First-principles data

We ran r²SCAN + T-matrix and Boltzmann transport on interstitial Si in beta-Ga2O3 [C2/m] (charge +4, no free-carrier scattering, 1e20 defects/cm³) (remark: this method missed its lab check on dopants that give free carriers; the defect's scattering is probably a little low; rough, as a distortion around the defect is nearly unstable) and found that its average inverse phonon lifetime due to defects at 1.5 THz is 190 ns⁻¹, its average inverse phonon lifetime due to defects at 2 THz is 200 ns⁻¹, its average inverse phonon lifetime due to defects at 3 THz is 320 ns⁻¹, its average inverse phonon lifetime due to defects at 4 THz is 230 ns⁻¹ and its average inverse phonon lifetime due to defects at 6 THz is 220 ns⁻¹.
We ran PBEsol (partly with r²SCAN force constants) + T-matrix and Boltzmann transport on substitutional boron on the oxygen site (B_O) in wurtzite ZnO [P6_3mc, hexagonal] (charge +3, B relaxed off the site, like an interstitial beside a vacancy, no free-carrier scattering, 1e20 defects/cm³) (remark: the same calculation in r2SCAN missed its lab check on dopants that give free carriers; the defect's scattering is probably a little low; from a small supercell, whose images affect the defect strongly; the force constants are rough) and found that its average inverse phonon lifetime due to defects at 1.5 THz is 83 ns⁻¹, its average inverse phonon lifetime due to defects at 2 THz is 130 ns⁻¹, its average inverse phonon lifetime due to defects at 3 THz is 160 ns⁻¹ and its average inverse phonon lifetime due to defects at 4 THz is 160 ns⁻¹.
We ran r²SCAN + T-matrix and Boltzmann transport on the magnesium interstitial (Mg_i) in ZB InAs (charge +2, no free-carrier scattering, 1e20 defects/cm³) (remark: this method missed its lab check on dopants that give free carriers; the defect's scattering is probably a little low; the host's gap nearly or wholly closes in this functional) and found that its average inverse phonon lifetime due to defects at 0.5 THz is 0.036 ns⁻¹, its average inverse phonon lifetime due to defects at 1 THz is 1.6 ns⁻¹, its average inverse phonon lifetime due to defects at 1.5 THz is 38 ns⁻¹ and its average inverse phonon lifetime due to defects at 2 THz is 77 ns⁻¹.